Calculated properties

Compound  System  Theory  Remark  Core-level Zn 2p binding-energy shift (relative to its element's mean in the defect-free film) [eV]
am-InGaZnO4  Zn atom (with a share of the trapped electrons; neighbours O at 2.08, 2.15, 2.22 and 2.23 Å; nearest metal In at 2.56 Å; 4.61 Å from the defect) at interstitial H (charge -1; as a hydroxyl; nearest metals Ga at 2.3 Å, In at 2.4 Å, Ga at 2.4 Å, Ga at 2.6 Å and In at 3.0 Å)  HSE06 ΔSCF on r2SCAN geometries  not checked against measurements; a learned potential made the glass; metals trap two of the electrons, and in HSE06 such forms are almost never as stable as charge +1; includes a lasting rearrangement of the glass; without the cell's charged background, about 0.2 eV higher per unit of positive charge  0.03